First-principles data

formula  system  method  remark  bond length F-Hf (to the surface) [Å]  height above the adsorbate-free surface's top heavy atom [Å]
amorphous HfO₂ surface with OH at an areal density of 6.7 nm⁻²  F atom (bonded to Hf of the surface) of reacted ClF3 (split into ClF (with no bond to the surface) and 2 × F (on Hf)), adsorbate coverage of 0.84 per nm²  r2SCAN+rVV10  one small patch, and a learned potential made the glass; other products may be lower  2.05  -1.5